Task: estimate the DFT-HSE06 result for NaInSe$_2$ (P$\bar{3}$m1, trigonal).
Answer: calculated smallest direct gap 2.084 eV